{"formula": "LuBiO3", "sg": "R3c", "case": "(10-10) surface", "xc": "r2SCAN+rVV10", "surface energy per unit area [J m-2]": 1.2}
{"formula": "CaNNiSi", "sg": "P4/nmm, no. 129", "xc": "r²SCAN", "heat of formation [eV/atom]": -1.0}
{"formula": "marcasite FeTe2", "sg": "Pnnm", "xc": "r²SCAN", "heat of formation [eV/atom]": -0.1, "measured": "formation enthalpy -17.3 kcal/mol, or -0.25 eV/atom (ε, 298 K)"}
{"formula": "InNi4Sb", "sg": "P-6m2, no. 187", "xc": "r²SCAN", "volume per atom [Å³ per atom]": 14}
{"formula": "BaS2Zn", "sg": "Pnma, no. 62", "xc": "r2SCAN+rVV10", "volume per atom [Å³ per atom]": 24}
{"formula": "F4LaTl", "sg": "Pnma, no. 62", "case": "temperature: 900, bands: hse06, carriers: electrons, doping: 19", "xc": "strained cells' stresses (r2SCAN+rVV10)", "AMSET input longitudinal modulus [GPa]": 95}
{"formula": "C15 LaNi2", "sg": "Fd-3m", "xc": "r²SCAN", "phonon-limited resistivity at 300 K along the most conductive direction (r2SCAN) [micro-ohm cm]": 32.98}
{"formula": "Ag2SnSe2S", "sg": "Cmc21", "xc": "AMSET without the carriers' screening of phonons (r2SCAN's bands fitted to HSE06's, with spin-orbit coupling)", "μ_p at 600 K from AMSET [cm² V⁻¹ s⁻¹]": 7, "p-type PF_max (AMSET, 600 K) [μW/(cm K²)]": 13.6, "p-type Seebeck coefficient S (10¹⁹ cm⁻³, 600 K, AMSET) [μV/K]": 493, "dimensionless figure of merit at 600 K, optimized over hole concentration, for an assumed phonon thermal conductivity": 0.56, "hole drift mobility along the second-best axis at T = 600 K from AMSET [cm² V⁻¹ s⁻¹]": 8, "Fröhlich scattering rate for holes in the pristine material at 600 K [per ps]": 131.7}